Computed values

Formula	Theory	Remark	hop barrier on the terrace at the top of the step [eV]	Hopping activation energy along the base of the step [eV]	Hopping barrier for interlayer transport down the step, measured from the upper-edge site [eV]	ΔEES for the hopping mechanism, ETS(descent) − ETS(terrace) [eV]	Ea for step descent by exchange (initial state at the upper step edge) [eV]	ESB for descent by exchange (descent transition state relative to terrace transition state) [eV]
isolated Co adatom on Cu(111) at an A step (square microfacet)	RPBE	the same calculation in r2SCAN+rVV10 missed its lab check on barriers	0.042	0.330	0.588	0.519	0.300	0.231